| crystal | space group | system | functional | remark | result |
|---|---|---|---|---|---|
| orthorhombic Cd2 S2 Se3 Zn3 | Imm2, orthorhombic | (100) face, 8.0 Å thick | HSE06 hybrid DFT | - | calculated VBM–CBM gap 2.57 eV |
| ZnGeAs2 | P-4m2 | Al substituting for Ge, 1 in 8 | DFT (PBEsol) | - | density of states N(E) averaged over approximately EF ± 0.4 eV 0.217 states/eV per atom |
| tetragonal Ga1 Se1 Zr1 | P4/nmm, tetragonal | Ga_Zr^{0}, 24-atom cell, μi = μi(pure element) | r²SCAN+SOC | doubtful: it includes the strain energy of another functional's geometry | defect formation energy 3.50 eV |
| tetragonal Al10 Cu2 Pt3 | I4/mmm, tetragonal | - | r²SCAN+SOC | - | density of states N(E) averaged over approximately EF ± 0.4 eV 0.344 states/eV per atom |
| tetragonal Al1 Ge4 Hf2 | P-4m2, tetragonal | - | SG4 | - | density of states N(E) averaged over approximately EF ± 0.4 eV 0.270 states/eV per atom |
| Cu2ZnSnS4 | I-4 | - | DD-r²SCANH | - | calculated largest gap near EF 1.362 eV; calculated HOMO-LUMO energy gap ΔEHL 1.362 eV |
| monoclinic Fe4 Pt1 Rh1 | P2/m, monoclinic | - | PBEsol+DMFT | - | largest persistent d-electron local moment in the paramagnet 2.483 Bohr magnetons; largest equal-time local magnetic moment of any d shell 2.740 Bohr magnetons |
| 1T-SiTe2 | P-3m1, trigonal | Br_Te, substituted fraction x = 1/18 | HSE06+D3(BJ) | - | density of states N(E) averaged over approximately EF ± 0.4 eV 0.234 states/eV per atom |
| monoclinic B4 Co1 Fe3 | Cm, monoclinic | - | PBEsol+DMFT | - | largest persistent d-electron local moment in the paramagnet 0.648 Bohr magnetons; largest equal-time local magnetic moment of any d shell 1.771 Bohr magnetons; quasiparticle mass renormalisation 1.816 |
| monoclinic Ge4 Si3 | Cm, monoclinic | Li_i^{0}, supercell of 42 atoms, under germanium-rich conditions | optB86b-vdW | doubtful: it includes the strain energy of another functional's geometry | defect formation energy 0.37 eV |
| trigonal Ba1 S3 Sc2 | P-3m1, trigonal | (11-20) face, 9.5 Å thick | optB88-vdW | - | workfunction 2.44 eV |
| tetragonal Hf2 Si2 W1 | P4/mbm, tetragonal | - | OFR2 | - | mean atomic volume 16.3 Å^3/atom |
| trigonal K1 Li2 Lu1 Sb2 | P-3m1, trigonal | (11-20) face, 6.9 Å thick | HSE06 hybrid DFT | - | calculated minimum direct energy gap 1.528 eV |
| tetragonal Nb1 Sb1 Si1 | P4/nmm, tetragonal | Ga_Sb, substituted fraction x = 1/8 | r²SCAN+rVV10 | doubtful: it includes the strain energy of another functional's geometry | substitution energy 0.15 eV |
| tetragonal ordered Hf0.6Zr0.4C | I4/mmm, tetragonal | - | DFT (PBEsol) | - | formation energy from the elements -0.97 eV per atom |
| orthorhombic Hg1 Pb1 Sn2 Te4 | Pmmm, orthorhombic | Cu_Sn, substituted fraction x = 1/8 | DFT (PBEsol) | - | substitution energy 1.20 eV |